First-principles data

LC-ωPBE-D3(BJ)/SMD//B3LYP-D4 run on aqueous-phase reaction between HF and SiH2(NH2)(NHSiH3) forming SiH2F(NH2) and SiH3(NH2), un-ionized molecules at 1 M in pure water, without explicit solvation (remark: checked against only a few measurements; the continuum hydrates HF too weakly) finished: reaction Gibbs energy ΔrG at 25 °C = -75.0 kJ/mol
RPBE run on hexagonal SrPd5 (space group P6/mmm) (remark: not checked against measurements) finished: total Fermi surface area, summed over both spins = 28.7 Å⁻², average Fermi velocity = 4.11 ×10⁵ m/s, DOS at EF = 1.01 states/(eV atom)
HSE06 (partly with r2SCAN force constants) + T-matrix and Boltzmann transport run on indium phosphide (InP), Be_In, defect charge -1, concentration 1e20 cm⁻³, carrier-phonon scattering not included (remark: the same calculation in r2SCAN missed its lab check on dopants that give free carriers) finished: mode-averaged phonon scattering rate at 0.5 THz due solely to defect-induced mass disorder = 0.037 ns⁻¹, mode-averaged phonon scattering rate at 1 THz due solely to defect-induced mass disorder = 0.62 ns⁻¹, mode-averaged phonon scattering rate at 1.5 THz due solely to defect-induced mass disorder = 3.6 ns⁻¹, mode-averaged phonon scattering rate at 2 THz due solely to defect-induced mass disorder = 14 ns⁻¹, mode-averaged phonon scattering rate at 3 THz due solely to defect-induced mass disorder = 72 ns⁻¹
r2SCAN ΔSCF on r2SCAN+rVV10 geometries run on TiN(111) with a complete O monolayer at the would-be N positions and 1/3 ML of H bound to O, surface O atom (bonded to 3 Ti, and to B of the adsorbate; 0.2 Å above the adsorbate-free surface's top heavy atom) beside intact adsorbed BCl3, adsorbed at a surface density of 1.08 × 10¹⁴ per cm² (remark: its lab check passed, but had no case like this; an idealized termination) finished: binding energy of the O 1s photoemission line (zero at the Fermi level, calibrated using one measured line) = 531.73 eV
r²SCAN run on InGaZnO4 with an amorphous structure, O atom (bonded to 3 In and 1 Ga; 3.18 Å from the defect) at interstitial H (charge -1; as a hydroxyl; nearest metals Zn at 2.5 Å, Zn at 2.6 Å, In at 2.6 Å, In at 2.8 Å and Ga at 2.9 Å) (remark: such values missed their lab check; a learned potential made the glass; metals trap two of the electrons, and in HSE06 such forms are almost never as stable as charge +1; includes a lasting rearrangement of the glass; the sign means little, as η is near 1) finished: nuclear quadrupole coupling constant C_Q of ¹⁷O = 2.19 MHz, EFG asymmetry parameter η = 0.90
LAK on r2SCAN geometries run on amorphous 2:3:1 indium-gallium-zinc oxide, Ga atom (bonded to 4 O at 1.83 to 1.92 Å), quenched, defect-free, sample ID 1 (remark: such values missed their lab check; a learned potential made the glass) finished: ⁷¹Ga NMR quadrupolar coupling parameter C_Q = -24.1 MHz
r2SCAN+rVV10 run on amorphous Si4O5N2, reaction Si-N + H2O → Si-OH + H-N of one molecule with one Si-N bond, at one 1.75 Å bond picked for a low transition state, with the attacked Si bonded to 2 O and 2 N, and the leaving N to 3 Si at angles of 115° and 129° to the bond (remark: this method missed its lab check on reaction energies; a learned potential made the glass; the attacked bond doesn't fully break) finished: energy change on reaction, starting from the free gas and the gas-free glass (negative when favoured) = -0.44 eV
r2SCAN+rVV10 run on zinc and titanium co-doped zinc blende GaN, 8.33 at.% Zn and 8.33 at.% Ti on the cation sublattice, zero stress, one Ga40Zn4Ti4N48 special quasirandom structure (SQS) finished: effective coordination of N atoms = 4.0, average bond length of N = 1.948 Å
PBE0-D3(BJ)//ωB97X-D3(BJ) run on the gas-phase dissociative ionization e⁻ + CF3CO → CF3⁺ + CO + 2 e⁻, parent molecule: trifluoroacetyl radical (remark: not checked against measurements) finished: 0 K thermochemical limit for the reaction = 9.54 eV
ωB97M(2) with measured sublimation enthalpies and rev-vdW-DF2's formation energy of the solid run on reaction Ru(EtCp)2(g) + [Al(CH3)2Cl]2(g) → RuAl(s) + Al(CH3)Cl2(g) + 2.12 cyclo[C(CHCH3)CHCHCHCH](g) + 7/10 H2(g) + 2.16 CH4(g) (remark: the same calculation in ωB97M-V missed its lab check) finished: change in enthalpy on reaction, ΔH, at 298 K = 2.68 eV
r2SCAN ΔSCF on r2SCAN+rVV10 geometries run on dried amorphous SiO2 substrate with exposed, strained silicon sites and 1.4 × 10¹⁴ free OH groups per cm², N atom (bonded to 2 C and Si) of intact adsorbed SiMe2(NMe2)2, adsorbed at a surface density of 0.69 × 10¹⁴ per cm² (remark: its lab check passed, but had no case like this; one small patch, and a learned potential made the glass; the surface is metastable, as it has a lower form) finished: N 1s core-electron binding energy (CEBE) from the adsorbate-free substrate's vacuum level on a scale anchored to one measured line = 405.02 eV
r²SCAN run on N on O's site in amorphous In-Zn oxide (In:Zn = 1:3), charge +1, as N bonded to an O, with O bonded to Zn at 1.97 Å, Zn at 2.01 Å, and N bonded to Zn at 1.91 Å, Zn at 1.96 Å, In at 2.18 Å (remark: a learned potential made the glass) finished: O–N bond distance = 1.487 Å, highest defect-mode frequency in the harmonic, fixed-host approximation = 828 cm-1, q_Bader of that O = -0.87 e, q_Bader of that N = -0.85 e
DFT-LDA run on zinc blende GaN with Zn on 12.5% of the cation sites and Si on 12.5% of the cation sites, stress-free, one quasi-random Ga36Zn6Si6N48 cell (remark: not checked against measurements) finished: a = 4.423 Å
ωB97M-V//PBE0-D3(BJ) run on the gas-phase reaction [Ca(OMe)2]2 → 2 Ca(OMe)2 (remark: not checked against measurements) finished: enthalpy of dissociation at 298 K = 232.6 kJ/mol, Gibbs free energy change of the reaction at 298 K and 1 bar = 189 kJ/mol, Gibbs free energy change of the reaction at 500 K and 1 bar = 157 kJ/mol, Gibbs free energy change of the reaction at 700 K and 1 bar = 124 kJ/mol
HSE run on V_O with 2 added H near the a-Al2O3/a-InGaZn4O7 interface, z = 0.2 Å into amorphous InGaZn4O7, with z = 0 at interface 2 (remark: one site in one model; this method missed its lab check) finished: isotropic In-115 hyperfine coupling constant of the atom with the largest spin density, charge state +1 = 4951.7 MHz
r2SCAN+rVV10 run on m-ZrO2 (-111) slab in vacuum (P21/c, 6 cation layers), gadolinium doping in the second cation plane, 2 Gd in place of Zr plus 1 O vacancy per 44 Å², bare surfaces (remark: not checked against measurements) finished: site-averaged gadolinium effective coordination number = 7.1, average Gd bond length = 2.329 Å, mean QTAIM charge of Gd = 2.12 e, minimum Gd–Gd separation = 3.72 Å, closest Gd-to-O-vacancy distance = 3.48 Å, average change in bond vectors far from the dopants = 0.08 Å
HISS + one-dimensional multiphonon theory with HSE06 coupling run on monoclinic HfO2 (space group P21/c), Be on Hf's site, net spin 1 μB at charge -1 and 0 μB at charge -2 (remark: it has rearranged away from the named sites; one charge is never the lowest (negative U); the host also self-traps holes; from an extrapolated curve; near or past the s-wave limit, so it only shows fast capture; such values missed their lab check badly, and real capture can be far faster) finished: hole-capture cross section of the -2 charge state at 300 K, direct multiphonon process = 5e-13 cm²
TASK run on an O vacancy near the interface of amorphous ZrO2 on amorphous Al2O3, 0.6 Å into the amorphous ZrO2 from interface 2, at a site bonded to 1 Al + 3 Zr (remark: one site in one model; a metastable level in HSE06; a nearby site is lower; a lower state of another sort isn't counted; a lower structure may be missing; the same calculation in HSE06 missed its lab check) finished: Et − Ev (+2/+1), a-ZrO2 = 2.99 eV
rev-vdW-DF2 run on C-for-Se substitution in a suspended 2H Janus MoSSe monolayer (remark: not checked against measurements) finished: formation energy when neutral (from graphite and solid Se) = 3.04 eV
r²SCAN run on amorphous 1:1:4 indium-gallium-zinc oxide, Zn atom (neighbours O at 1.90, 1.97, 2.05 and 2.06 Å; H at 1.78 Å; nearest metal Zn at 2.96 Å; 1.78 Å from the defect) at interstitial H (charge 0; as H on metal; nearest metals Zn at 1.8 Å, Zn at 1.8 Å, Ga at 3.1 Å, In at 3.1 Å and Zn at 3.2 Å) (remark: a learned potential made the glass; the structure isn't a minimum in HSE06; the isotropic part lacks core polarization; this form is never the stable one in HSE06) finished: isotropic ⁶⁷Zn hyperfine coupling constant = -56.1 MHz, principal value of A(⁶⁷Zn) with the smallest magnitude = -41.6 MHz, intermediate-magnitude principal component of the zinc-67 hyperfine interaction = -53.7 MHz, principal ⁶⁷Zn hyperfine coupling constant of largest magnitude = -73.0 MHz
a collision-limit estimate on PBE0-D3(BJ) run on gas-phase reaction P(OSiMe3)3 → P(OSiMe3)2 + OSiMe3 (remark: not checked against measurements) finished: log10 of the upper limit to the high-pressure-limit rate constant (s⁻¹) at 200 °C = -27.2, log10 of the upper limit to the high-pressure-limit rate constant (s⁻¹) at 300 °C = -18.8, log10 of the upper limit to the high-pressure-limit rate constant (s⁻¹) at 400 °C = -12.8
DD-r2SCAN run on gallium arsenide (GaAs), Ni_i, μ_tot(q = +1) = 1 μB, μ_tot(q = 0) = 0 μB, q = 0 in a metastable atomic configuration (remark: such values missed their lab check) finished: E_rel (q = +1, from the q = 0 geometry) = 0.07 eV, E_rel (q = 0, from the q = +1 geometry) = 0.67 eV
r2SCAN+rVV10 run on MeCHO adsorbed on hydroxylated monoclinic ZrO2(-111), with 4.5 bridging OH per nm², coverage 0.75 × 10¹⁴ cm⁻², molecular state (remark: not checked against measurements; a bond of the surface opens) finished: adsorbate binding energy Eb (more negative = stronger binding) = -1.35 eV
scalar-relativistic r2SCAN run on isolated Ni⁰–Se⁰ atom pair, lowest electronic state found, positive when Se carries the partial positive charge finished: dipole moment with the atoms 2 Å apart = -3.42 D